* amorphous In-Ga-Zn oxide (In:Ga:Zn = 1:3:6), O atom (neighbours Zn at 1.90 Å (which has 3 O), Ga at 1.93 Å (4 O), Zn at 1.95 Å (4 O), Zn at 2.21 Å (4 O); 2.63 Å from the defect) at an O vacancy holding one H (charge +1; as H on metal; the missing O was bonded to 1 Ga and 3 Zn; nearest metals Ga at 1.7 Å, Zn at 2.1 Å, Zn at 2.4 Å, Zn at 2.8 Å and Zn at 3.3 Å): r2SCAN ΔSCF (remark: not checked against measurements; a learned potential made the glass; without the cell's charged background, about 0.2 eV higher per unit of positive charge) oxygen 1s core-level binding energy minus its mean value in the film without defects 0.28 eV
* Si(110), with one H on each top Si atom, etch step (*Si)(*SiH)2SiF + H2O(g) → (*SiH)2SiF(OH) + *SiH (H2O breaking the Si-Si back bond), 1.25 nm² cell: r2SCAN+rVV10 Si-O distance at the transition state (a bond that the reaction forms) 1.85 Å, Si-H distance at the transition state (a bond that the reaction forms) 2.17 Å, oxygen–hydrogen separation in the transition state for the bond that breaks 1.02 Å, TS bond distance of the Si–Si bond cleaved in the reaction 3.20 Å
* bare Mo(110), tetrakis(dimethylamido)hafnium adsorbed on a full inhibitor layer of 3-hexyne (bound by hexyne → C6H9* + ½ H2; 3.3 per nm²), less one molecule per cell,, 1.54 nm² cell, gas at 10 Pa: transition-state theory on rev-vdW-DF2//r2SCAN+rVV10 (remark: not checked against measurements; with estimated vibrations) log10 of the equilibrium fractional coverage by the intact molecule at 250 °C, ignoring reactions -9.2
* V_N at a (21-30) 180° domain wall in wurtzite AlN, IDB* wall with kinks 2½ cells apart that move as it steps, under +2% biaxial strain transverse to the polar axis, one defect of charge +1 per 82 Å² of wall: PBEsol on r2SCAN+rVV10 geometries (remark: not checked against measurements; uncorrected for its images' field, which can attract the wall) binding energy between defect and domain wall, E_b > 0 for attraction 0.172 eV, energy difference between the two domains (absolute value) 0.000 eV
* rhombohedral lanthanum aluminum oxide, N_O center, most stable geometry for each charge state: r²SCAN (remark: rough, as the host's stress is far from linear; not checked against measurements) relaxation volume of the defect with charge 0 2.4 Å^3
* gaseous Te(SiMe3)⁺, triplet, cation of: (trimethylsilyl)tellurium: ωB97X-D3(BJ) zero point energy (ZPE) 3.051 eV
* gaseous TiMeF, name: fluoro(methyl)titanium: r2SCAN-D4//ωB97X-D3(BJ) (remark: the singlet is spin-contaminated, so the true gap is probably about twice this) E(singlet) − E(triplet) 0.39 eV
* the reaction RhCl(PF3)2* → RhCl(PF3)* + PF3* on Rh(111) precovered with 5.1 H per nm², 1.57 nm² cell: rev-vdW-DF2 Rh–P distance in the transition state, breaking bond 3.16 Å, imaginary frequency of the transition state (magnitude, rigid slab) 89 cm⁻¹, transition-state net Bader charge of the adsorbate -0.21 e, ZPE(TS) − ZPE(reactant state) -0.01 eV
* O_i defect in amorphous In-Ga-Zn oxide, cation ratio In:Ga:Zn = 5:1:3, site forming a peroxide in charge state 0, one O bonded to Zn (2.03 Å) and two In (2.18 and 2.65 Å), the other to two In (2.10 and 2.16 Å): DD-PBE0 (remark: a learned potential made the glass; not checked against measurements, and a related check on crystals missed; a single hole may be bound too weakly; one site in one model) defect correlation energy U_eff -0.45 eV
* Pbca ZrO2 with 6.25% Mo on the cation sublattice and 3.12% of the cation sites left vacant for charge compensation, fully relaxed, single Zr29Mo2O64 SQS: DFT-LDA (remark: not checked against measurements) energy relative to the polar o-phase (Pca2_1) -7.6 meV per formula unit
* single gas-phase pair of neutral Rh and Bi atoms, b = 0 trajectory on the lowest electronic state found, as a function of relative translational energy: scalar-relativistic PBE0 (remark: not checked against measurements) minimum internuclear distance at a collision energy of 300 eV 1.013 Å, minimum internuclear distance at a collision energy of 1000 eV 0.758 Å, minimum internuclear distance at a collision energy of 3000 eV 0.557 Å
* CH4 on Ir(111) with 5.8 preadsorbed CH3C per nm², periodic surface cell of 1.03 square nanometres: rev-vdW-DF2 (remark: this method missed its lab check on clean surfaces) E_ad (negative = bound) -0.22 eV, adsorption energy penalty vs. the clean surface (positive = weaker binding) -0.09 eV
* fluorinated α-Al2O3(0001), with 10.2 F per nm², reaction Al* + 3 F* + 3 Hhfac(g) → Al vacancy + Al(hfac)3(g) + 3 HF(g) at a top Al atom (originally bonded to 3 F and 3 O), in a rebuilt form of the surface, 1.37 nm² cell: rev-vdW-DF2//r2SCAN+rVV10 (remark: r2SCAN+rVV10 missed its lab check on which materials etch; the starting site has a lower form; the surface has many rebuilt forms, and lower ones may exist) overall reaction energy per atom removed 2.81 eV
* reaction Co(tmeda)Cl2* + Si* → Co(tmeda)Cl* + SiCl* on Co/Si-terminated CoSi(100) precovered with 14.1 Si per nm², 1.56 nm² cell, tmeda: tetramethylethylenediamine: harmonic transition-state theory on r2SCAN+rVV10//rev-vdW-DF2 (remark: the same calculation in rev-vdW-DF2 missed its lab check on clean surfaces' barriers; the surface itself rearranges; an adsorbed state may be short-lived; the energy of spin polarization is rev-vdW-DF2's; the slab's lower magnetic state isn't used; may be too fast, as any rise to the separated fragments isn't counted) lg(k_f/s⁻¹) at 200 °C, site-normalised, unit coverages 5.9, lg(k_f/s⁻¹) at 300 °C, site-normalised, unit coverages 7.3, lg(k_f/s⁻¹) at 400 °C, site-normalised, unit coverages 8.2
* TiH(NH)* → TiH* + NH* on N/Ti-terminated TiN(100): rev-vdW-DF2 (remark: this method puts whole depositions too far uphill) ΔE_r (each adsorbed species calculated separately) 2.38 eV
* GaN(10-10), with one F on each top Ga and one H on each top N, surface F atom (bonded to Ga; accepting an H bond from N; level with the surface's top heavy atom; one of 6 alike): r2SCAN ΔSCF on r2SCAN+rVV10 geometries (remark: its lab check passed, but had no case like this) F 1s binding energy (referenced to the vacuum level, calibrated to one measured line) 690.48 eV
* adsorbate-free anatase TiO2(101), ordered monolayer of the thiol C11H22S (R-SH → RS* + H*, R = undec-10-enyl, H* on a surface anion): rev-vdW-DF2 (remark: not checked against measurements; a small difference, which magnifies errors; at one density or more, protons moved, so the layer isn't quite the equation's product) incremental reaction energy per added molecule (2.58 → 3.45 nm⁻², negative if exothermic) -1.4 eV, incremental reaction energy per added molecule (3.45 → 5.17 nm⁻², negative if exothermic) -1.4 eV
* unpassivated (010)-oriented NiSi (Pnma axes, with b the smallest lattice constant), tricarbonyl(trimethylenemethane)ruthenium adsorbed, 1.13 nm² periodic slab model: transition-state theory on r2SCAN+rVV10 (remark: not checked against measurements; a lower, reacted state exists; the adsorbed molecule has a nearly broken bond; the slab has a lower form) activation energy of non-dissociative desorption at 250 °C (Arrhenius) 1.94 eV, log10 A (s⁻¹), molecular desorption, 250 °C 19.5, lg(k_des/s⁻¹), molecular desorption, T = 150 °C -3.7, lg(k_des/s⁻¹), molecular desorption, T = 250 °C 0.7, lg(k_des/s⁻¹), molecular desorption, T = 350 °C 3.7, lg(k_des/s⁻¹), molecular desorption, T = 450 °C 5.9
* perovskite phase of CaTiO3, single-domain Pnma film, (110) epitaxy, isotropic in-plane strain -2%, pseudocubic b ≥ a, lattice vectors held fixed, 0 K: DFT-LDA (remark: the same calculation in r2SCAN+rVV10 missed its lab check; functionals disagree over twofold along one direction; r2SCAN+rVV10 overestimates undoped CaTiO3's permittivity) smallest eigenvalue of the static dielectric tensor 65.5, intermediate principal static dielectric constant 220, largest principal component of the total (electronic + ionic) static dielectric tensor 231
* low-density amorphous InGaZnO4 (5.53 g/cm³), O atom (bonded to 2 Ga and 2 Zn; 3.58 Å from the defect) at interstitial H (charge +1; as a hydroxyl; nearest metals Zn at 2.4 Å, Ga at 2.5 Å, Ga at 2.5 Å, In at 2.6 Å and In at 3.0 Å): LAK on r2SCAN geometries (remark: such values missed their lab check; a learned potential made the glass) ¹⁷O quadrupole coupling constant (C_Q) 3.54 MHz
* a-SiO2, one He atom, one amorphous cell, at its Si7O7 ring bottleneck, nearest atom 2.29 Å from the center in the gas-free matrix, minimum penetrant–matrix distance He–O 2.38 Å: transition-state theory on r2SCAN+rVV10 (remark: not checked against measurements; a learned potential made the glass; uncertain by an order of magnitude or more) log10 permeability coefficient (mol m⁻¹ s⁻¹ Pa⁻¹) for that cell at 25 °C, dilute gas -16.6, log10 permeability coefficient (mol m⁻¹ s⁻¹ Pa⁻¹) for that cell at 200 °C, dilute gas -15.3, log10 permeability coefficient (mol m⁻¹ s⁻¹ Pa⁻¹) for that cell at 400 °C, dilute gas -14.6, log10 permeability coefficient (mol m⁻¹ s⁻¹ Pa⁻¹) for that cell at 900 °C, dilute gas -13.9
* Rh_6/RuAl(110) (clean surface), unreacted with the surface: RPBE (remark: the same calculation in r2SCAN+rVV10 missed its lab check; a larger cell may hold a lower, longer shape) energy of the heaped or upright form less the flat-lying form 1.10 eV
* anatase TiO2 with 2 Ga for Ti and 1 W for Ti in 16 formula units, lowest arrangement found, stress-free, space group P-4m2: r2SCAN+rVV10 (remark: not checked against measurements) maximum displacement of oxygen atoms from their ideal sites 0.05 Å
* (0001)-oriented β-Si3N4 covered by NH2 and NH species at respective areal densities of 6.0 and 6.0 per nm², etch step (*N)2(*NH)SiF + HCl(g) + NH3(g) → (*N)2SiClF···*NH2 + NH3(g) (HCl adding across the Si-N back bond (to *NH), with NH3 as the proton's relay), lateral cell size: 1.50 nm²: r2SCAN+rVV10 (remark: this method missed its lab check on barriers; a higher saddle may lie on the way; the saddle covers only a later part of the step) E_a from the start of the path 2.52 eV, barrier height relative to the separated reactants 1.17 eV